DFT results

crystal & space group & system & functional & remark & result & experiment \\
\hline
SiGe & No. 160 & Al-on-Si substitution (next to 3 Ge and 1 Si), +2.4% (0001) biaxial strain ({111} of the parent cubic lattice), 1 out of 16 replaced & r2SCAN+rVV10 & - & calculated widest gap in the density of states around EF 0.424 eV; calculated gap between the highest occupied and lowest unoccupied levels 0.000 eV & Si0.5Ge0.5 (alloy, amorphous): optical gap = 1.43 eV (film, hydrogenated a-Si,Ge:H, about 50 at.% Ge, magnetron sputtered, Tauc plot) \\
face-centered cubic Ag & - & (001) surface, slab thickness = 10.1 Å & LDA (VWN) & doubtful: it includes the strain energy of another functional's geometry & γ_surf 1.28 J/m² & Ag (Fm-3m): mean surface energy = 1.14 J/m² \\
Al2Ga4P2As3Sb & Cm & - & DFT-r2SCAN & - & volumetric mass density 4.481 g cm⁻³; average nearest-neighbour interatomic distance 2.420 Å; unit cell dimension a 14.90 Å; b 4.002 Å; lattice constant c 9.581 Å; β (conventional cell) 105.9 deg & - \\
WSeTe & R3m & sheet, 4 layers & MACE-MPA-0+D3(BJ) (machine-learned potential) & - & cleavage energy 0.69 J/m² & - \\
Ge4S3Se5 & No. 5 & (100) surface, slab thickness = 15.3 Å & DFT-PBE & - & ionisation energy 5.75 eV & - \\
KH & Fm-3m & (110) surface, 4.0 Å film & rev-vdW-DF2 & - & CBM depth below vacuum 1.40 eV & - \\
Li2Al2Si3GeO12 & No. 1 & - & PBE+D3(BJ) & - & me* 0.52 m₀ & - \\
WS2 & - & Cl-on-S substitution in a sheet, in-plane εxx = εyy = -2%, 1/24 substitution & PET-MAD-S 1.6+D3(BJ) (machine-learned potential) & - & substitutional energy 0.52 eV & - \\
Bi4I3Br & No. 8 & - & PBE+D3(BJ) & - & cell volume per atom 38.5 Å3/atom & - \\
Hf4AgZnAlGa5 & No. 2 & - & DFT-PBEsol & - & volumetric mass density 10.48 g cm⁻³; average nearest-neighbour interatomic distance 2.731 Å; unit cell dimension a 5.172 Å; b 5.186 Å; lattice constant c 9.052 Å; average distance from Al to its 6 nearest neighbors 2.603 Å & - \\
ZrTi2N3 & No. 10 & neutral Ti vacancy (site 3 of 3), 24-atom supercell, referenced to the pure elements & DFT (LDA) & doubtful: it includes the strain energy of another functional's geometry & energy of formation 5.00 eV & - \\
Zn2GaAl3O8 & R-3m & N substituting for O (next to 2 Al, 1 Ga and 1 Zn), 1 in 16 & SevenNet-0 (machine-learned potential) & - & substitutional energy 5.03 eV & - \\
Ge2Sb2S5 & No. 164 & ultrathin sheet, 1L & HSE06@PBE & - & CBM depth below vacuum 4.71 eV & - \\
MgZn2O3 & No. 71 & (001) surface, slab thickness = 13.5 Å & DFT-PBE & - & ionisation energy 5.37 eV & - \\
BaPbH6 & No. 166 & (11-20) surface, slab thickness = 3.6 Å & DFT-PBEsol & - & ionisation energy 4.43 eV & - \\
InSe & No. 160 & ultrathin sheet, 1L & PBE+D4 & - & cleavage energy 0.31 J/m² & - \\
Zr3Si3N8 & No. 6 & - & DFT-PBEsol & - & average high-frequency dielectric constant 6.175; mean long-wavelength refractive index 2.485 & - \\
wurtzite-derived MgGeN2 & - & (100) surface, slab thickness = 13.8 Å & HSE03 & - & CBM depth below vacuum 3.11 eV & - \\
TiNiGe & No. 62 & (100) surface, slab thickness = 9.2 Å & DFT (LDA) & - & work function φ 3.22 eV & - \\
PdNiGeSi & P21/m & - & AM05 & - & D(E) averaged from about 0.2 eV below to about 0.2 eV above EF 0.302 states/eV per atom & - \\
W5Mo2C7 & Cm & neutral W vacancy (site 4 of 5), 42-atom cell, from the pure elements & DFT-r2SCAN & - & energy of formation 5.85 eV & - \\
BaSrO4 & No. 31 & - & DFT-PBEsol & - & unit cell dimension a 5.074 Å; b 8.161 Å; lattice constant c 5.497 Å; volumetric mass density 4.216 g cm⁻³; average nearest-neighbour interatomic distance 1.843 Å; shortest interatomic distance 1.489 Å & - \\
Au3Ag & No. 12 & - & DFT-PBEsol & - & shortest interatomic distance 2.867 Å & - \\
SnSi3O8 & No. 10 & N-on-O substitution (site 4 of 4), x_N = 12.5% & DFT-PBE & - & calculated widest gap in the density of states around EF 1.966 eV; calculated gap between the highest occupied and lowest unoccupied levels 0.000 eV & - \\